Computed values

## gaseous PH2(SiH3), name: (silyl)phosphine
binary-encounter-Bethe (BEB) theory on G0W0 levels//ωB97X-D3(BJ) results
remark: not checked against measurements
electron-impact TICS at 12 eV: 0.414 Å²
electron-impact TICS at 15 eV: 1.84 Å²
electron-impact TICS at 20 eV: 4.34 Å²
electron-impact TICS at 30 eV: 7.52 Å²
electron-impact TICS at 50 eV: 9.34 Å²
electron-impact TICS at 70 eV: 9.31 Å²

## a-In–Ga–Zn–O with cation ratio In:Ga:Zn = 3:1:2, O atom (bonded to 1 In, 1 Ga and 1 Zn; 3.09 Å from the defect) at an O vacancy holding two H (charge 0; as two H on metals; the missing O was bonded to 2 In, 1 Ga and 1 Zn; nearest metals In at 2.0 Å, In at 2.2 Å, Ga at 2.3 Å, Zn at 2.8 Å and Ga at 3.3 Å)
HSE06 on r²SCAN geometries results
remark: such values missed their lab check; a learned potential made the glass; includes a lasting rearrangement of the glass
¹⁷O quadrupolar coupling constant C_Q: 5.67 MHz

## Ga2O3(010) (β phase, bare surface), reaction Ga* + 3 HCl(g) + 2 NMe3(g) → Ga vacancy holding 3 H + GaCl3(NMe3)2(g) at a top Ga atom (originally bonded to 3 O), simulation cell with a 1.37 nm² cross-section parallel to the surface
HSE06-D3(BJ)//r²SCAN+rVV10 results
remark: not checked against measurements; the surface is metastable, as it has a lower form
total reaction energy per atom removed: -6.26 eV

## product complex of the gas-phase protolysis Rh(MeCp)(chd) + PH3 → Rh(PH2)(chd) + MeCpH, singlet; MeCpH: 1-methylcyclopentadiene, chd: 1,3-cyclohexadiene
ωB97X-D3(BJ) results
molar entropy at 298 K and 1 bar referenced to the isolated reactants: -174.6 J/(mol K)
sum of Hirshfeld charges on the atoms of the first reactant: 0.20 e

## monoclinic HfO2 (P21/c), C on O's site next to Sc on Hf's site, charge 0, spin 1/2, on the O site with 3 Hf at a mean 2.08 Å, about C1 symmetry, nucleus: Hf with 6 O at 2.01 to 2.29 Å and 1 C at 2.49 Å, 2.49 Å from the atom with the most spin
r²SCAN on HSE06 geometries results
remark: the isotropic part lacks core polarization
isotropic hyperfine coupling constant of ¹⁷⁷Hf: 78.5 MHz
dipolar ¹⁷⁷Hf hyperfine coupling constant T (A∥ = a_iso + 2T): 6.44 MHz

## wurtzite Al0.67Sc0.33N with Ca on 4.17% of the cation sites and Ti on 4.17% of the cation sites, stress-free, one quasi-random Al28Sc16Ti2Ca2N48 cell, uniform polarization reversal through the layered hexagonal structure
r²SCAN results
remark: the same calculation in r2SCAN+rVV10 missed its lab check; probably an upper bound; real films switch at far lower fields
forward intrinsic coercive field (maximum-slope estimate from the switching path): 11.7 MV/cm
intrinsic Ec from the steepest slope of the path (backward): 10.9 MV/cm

## IGZO, oxygen recoil atom, layered, Ga/Zn-ordered structure, axes b < a < c, bonded to 3 In and 1 Zn, 182-atom cell at 0 K, kicked about 3° off [010], 43° from pointing at a bonded neighbour, on a line that passes 0.2 Å from the O atom 3.3 Å ahead
r²SCAN molecular dynamics results
remark: this method missed its lab check in oxides; may be off, as a trajectory didn't conserve energy well; may depend on the k-points and the cell's size; from the kinematics of one head-on collision with a free atom
minimum incident Xe ion energy to transfer the threshold displacement energy (any surviving defect): 35.4 eV
threshold electron energy for any lasting knock-on damage: 91.7 keV

## decomposition of adsorbed Mo(NH3)(PF3) to adsorbed Mo(PF3) and NH3 over the Mo/N-terminated (001) surface of β-Mo2N
RPBE//rev-vdW-DF2 results
remark: this method puts whole depositions too far uphill; the program warned about an electronic state
ΔE_rxn (species adsorbed separately): -0.07 eV

## amorphous In-Ga-Zn oxide (In:Ga:Zn = 3:1:1), Zn atom (bonded to 5 O; 2.59 Å from the defect) at interstitial H (charge -1; as a hydroxyl; nearest metals In at 2.3 Å, Zn at 2.3 Å, Zn at 2.6 Å, In at 2.7 Å and In at 2.8 Å)
r²SCAN results
remark: such values missed their lab check; a learned potential made the glass; it may ionize in a larger cell; metals trap two of the electrons, and in HSE06 such forms are almost never as stable as charge +1
⁶⁷Zn NMR quadrupolar coupling parameter C_Q: -19.2 MHz
EFG asymmetry parameter η: 0.75

## otherwise clean, 2×1-reconstructed silicon(001), reaction I* + H* → HI(g) (recombinative desorption) at neighbouring atoms of two dimers in one row (Si-I and Ge-H), calculated in a cell of 2.36 square nanometers
r²SCAN+rVV10 results
remark: not checked against measurements; a state with two lone dangling bonds may have a lower, spin-polarized form
E(separated products) − E(initial state): 2.46 eV

## 2H-aluminum nitride, Zr_{Al}-B_{Al} pair, charge 0, spin 1/2, about C1 symmetry, nucleus: Zr with 5 N at 2.08 to 2.77 Å, part of the defect and with the most spin
HSE06 results
remark: hardly checked against measurements for such a metal; the orbital term is left out, and may be large; the isotropic part lacks core polarization
axial hyperfine parameter b of ⁹¹Zr (defined by A∥ = a + 2b): -14.4 MHz

## a-In–Ga–Zn–O with cation ratio In:Ga:Zn = 2:1:2, Zn atom (bonded to 4 O at 1.93 to 2.02 Å), no defects, quench #6
r²SCAN with semicore states results
remark: such values missed their lab check; a learned potential made the glass
⁶⁷Zn NMR quadrupolar coupling parameter C_Q: 16.6 MHz

## β-Si3N4 (P63/m), interstitial H next to interstitial H, net spin 1 μB at charge -1 and 0 μB at charge -2, in a metastable form at charge -2
HSE06 results
remark: one charge is never the lowest (negative U); the pair isn't bound at some charges
ε(−/2−) − Ev: 5.36 eV
Ec − ε(−/2−): 0.41 eV

## F-terminated Si(111) (one F per top Si atom) with 6.9 F per nm² additionally adsorbed, simulation cell with a 1.15 nm² cross-section parallel to the surface
r²SCAN+rVV10 results
remark: a rebuilt layer, which a real surface needn't reach
back-bond scission count per cell: 7

## Y/W co-doped tetragonal ZrO2 (P42/nmc) with 6.25% Y and 3.12% W on the cation sites, cell and ions relaxed to zero stress, single Zr29Y2WO64 SQS cell
HSE06 results
remark: not checked against measurements
smallest of the three pseudocubic lattice parameters: 5.090 angstrom
intermediate-length cell edge in the pseudocubic setting: 5.107 angstrom
longest pseudocubic lattice parameter: 5.196 angstrom

## Ba-doped monoclinic Hf0.75Zr0.25O2 (P21/c) with Ba on 6.25% of cation sites and charge-compensating vacancies on 3.12% of O sites, cell and ions relaxed to zero stress, single Hf23Zr7Ba2O62 SQS cell
r²SCAN+rVV10 results
remark: not checked against measurements
computed Eg (counting any defect levels): 4.38 eV

## MoSi2 (I4/mmm), H trapped at a vacancy of Mo
RPBE on rescaled r²SCAN geometries results
remark: not checked against measurements
base-10 logarithm of the number of vacancies per host atom needed to bind half of the hydrogen atoms at 100 °C: -8.7
base-10 logarithm of the number of vacancies per host atom needed to bind half of the hydrogen atoms at 400 °C: -5.1
base-10 logarithm of the number of vacancies per host atom needed to bind half of the hydrogen atoms at 800 °C: -3.5

## the reaction Al(acac)(CH3)2* → Al(CH3)2* + acac* on Al/Cu-terminated θ-CuAl2(101), acac: acetylacetonate
rev-vdW-DF2 results
remark: the barrier may be far too high, as the path may not begin at the reactant's lowest pose; DFT didn't follow the whole path
r(Al···O) of the scissile bond in the transition structure: 1.81 angstrom
rigid-slab imaginary frequency at the first-order saddle point, given as a positive number: 66 cm^-1
net Bader charge of the adsorbate at the transition state: -1.35 e
ΔZPE‡ (forward): -0.03 eV

## gas-phase dissociation ScCp2(SiH3) → ScCp(SiH3) + Cp
r²SCAN-D4//ωB97X-D3(BJ) results
remark: not checked against measurements
dissociation energy at 0 K: 4.41 eV

## bare RuO2(110), ordered monolayer of the alcohol C4H10O (R-OH → RO* + H*, R = butyl, H* on a surface anion), 3.4 molecules per nm², 2 per cell
BEEF-vdW on rev-vdW-DF2 geometries results
remark: not checked against measurements; r2SCAN+rVV10's magnetism here may be an artefact; without spin, though the layer may be magnetic
per-molecule reaction energy ΔEr (from the uncoated surface and gaseous reactant, ΔEr < 0 favorable): -1.45 eV

## MeOH adsorbed on fluorinated anatase TiO2(001), with 4.7 terminal F per nm², coverage 0.78 × 10¹⁴ cm⁻², molecular state
r²SCAN+rVV10 results
remark: not checked against measurements; the real surface's reconstruction is left out
adsorption energy E_ads (negative = exothermic): -1.27 eV

## wurtzite Al0.67Sc0.33N(0001) film sandwiched between two Mo(110) electrodes under short-circuit boundary conditions, 8 cation planes thick, ordered alloy with zigzag chains of the rarer cation, bcc Mo strained to fit the film, abrupt single-domain model, with 1/3 N removed for each outermost cation at its top interface, polarized toward the top interface, planes counted from the interface that the polarization points away from
r²SCAN+rVV10 results
remark: not checked against measurements
Bader charge averaged over the cations in cation plane 1: 2.18 e
Bader charge averaged over the cations in cation plane 2: 2.23 e
Bader charge averaged over the cations in cation plane 3: 2.22 e
Bader charge averaged over the cations in cation plane 4: 2.22 e
Bader charge averaged over the cations in cation plane 5: 2.22 e
Bader charge averaged over the cations in cation plane 6: 2.22 e

## amorphous InZnO_x (In/Zn = 2/1), O atom (bonded to 3 In and 1 Zn at 1.93 to 2.28 Å), no defects, quench #5
LAK on r²SCAN geometries results
remark: such values missed their lab check; a learned potential made the glass
¹⁷O quadrupolar coupling constant C_Q: 1.48 MHz

## gas-phase reaction MoH2Cp2 + Si(OCH3)(OSiH3)3 → MoH(OSi(OSiH3)3)Cp2 + CH4, second reactant: a molecular model of a methoxy group; surface modeled: silica
r²SCAN-D4//ωB97X-D3(BJ) results
remark: not checked against measurements
TS enthalpy at 298 K relative to separated reactants (singlet pathway, step 1 of 2): 242.2 kJ mol⁻¹

## the aqueous cleavage of the Si-N bond of SiF3-NHSi(CH3)3 (a cluster model of SiCN) by water (helped by H3PO4), 3 further explicit waters, etchant at 1 mol/L, associative path
ωB97M-V/C-PCM//B3LYP-D4 results
remark: this method missed its lab check; the change with temperature is unreliable; ωB97M-V's Si-N barriers are far below those from measured etch rates
log10 of the per-bond transition state theory rate in s⁻¹ at 80 °C in 1 M etchant: 3.0
log10 of the per-bond transition state theory rate in s⁻¹ at 160 °C in 1 M etchant: 4.5

## wurtzite CdS (P63mc) with I on 2.78% of the S sites (5.5×10²⁰ cm⁻³), periodic array of neutral dopants, at the undoped r2SCAN+rVV10 lattice, no spin-orbit coupling
LAK on r²SCAN geometries results
remark: the same calculation in HSE06 missed its lab check
computed doping-induced band gap change between the host-like band edges: 0.011 eV

## ML WS2, etch step O3(g) → O (on 1 S) + O2 (near the surface, with no covalent bond to it) (O3 breaking its O-O bond), simulation cell with a 1.39 nm² cross-section parallel to the surface
r²SCAN+rVV10 results
ZPE correction to Ea (from the adsorbed state): -0.05 eV
zero-point correction to the apparent activation barrier, measured from the separated reactants: -0.01 eV
zero-point energy contribution to the adsorption energy prior to reaction: 0.04 eV

## gaseous ZnMe2(NHMe2), name: (dimethylamine)dimethylzinc
binary-encounter-Bethe (BEB) theory on G0W0 levels//ωB97X-D3(BJ) results
remark: not checked against measurements
electron-impact TICS at 10 eV: 0.314 Å²
electron-impact TICS at 12 eV: 0.930 Å²
electron-impact TICS at 15 eV: 2.69 Å²
electron-impact TICS at 20 eV: 6.53 Å²
electron-impact TICS at 30 eV: 12.3 Å²
electron-impact TICS at 50 eV: 17.2 Å²

## Si28B6P4O75 glass (a borophosphosilicate with Si, B and P in the atomic proportions 14:3:2), reaction Si-O + HBr → Si-Br + H-O of one molecule with one Si-O bond, one site selected for a low-lying product, d(Si–O) = 1.6 Å, ∠Si–O–B = 140°, attacked Si with 4 O neighbors, leaving O with 1 B and 1 Si
r²SCAN+rVV10 results
remark: the glass is a bond-switching model; rough, as the saddle's unstable mode wasn't resolved
ZPE of the transition state minus that of the free gas and the empty glass: 0.12 eV

## polar orthorhombic (Pca21) HfO2 with Sr on 6.25% of the cation sites and compensating vacancies on 3.12% of the O sites, clamped to the polar phase's (001) plane at +2% biaxial strain, in its own lowest orientation, one quasi-random Hf30Sr2O62 cell
LDA results
remark: not checked against measurements
smallest of the three pseudocubic lattice parameters: 4.928 angstrom
intermediate-length cell edge in the pseudocubic setting: 5.081 angstrom
longest pseudocubic lattice parameter: 5.311 angstrom

## reaction of adsorbed H2 with adsorbed F to give adsorbed HF and adsorbed H on the (110) surface of RuAl terminated by both Al and Ru
harmonic transition-state theory on r²SCAN+rVV10//rev-vdW-DF2 results
remark: the same calculation in rev-vdW-DF2 missed its lab check on barriers; DFT didn't follow the whole path; the saddle is mainly another motion than the bond's breaking; the slab's lower magnetic state isn't used
log10 of the forward rate constant in s⁻¹ at 200 °C, per site at unit coverages: 0.4
log10 of the forward rate constant in s⁻¹ at 300 °C, per site at unit coverages: 2.6
log10 of the forward rate constant in s⁻¹ at 400 °C, per site at unit coverages: 4.2
log₁₀(k_−1/s⁻¹), reverse step, per site with θ = 1 for each reacting adsorbate, T = 300 °C: 8.6

## amorphous hydrogenated carbon (a-C:H) containing 36 at.% hydrogen (C96H54 model), reaction C=C + HBr → C(Br)-CH of one molecule with one C=C bond, at one 1.34 Å bond picked as typical, with the attacked C bonded to 1 H and 2 C, and the double bond's other C to 3 C at angles of 113° and 127° to the bond, before the molecule comes
r²SCAN+rVV10 results
remark: the glass is a bond-switching model
Bader charge on the attacked C atom: 0.06 e
Bader charge of the double bond's other C: -0.18 e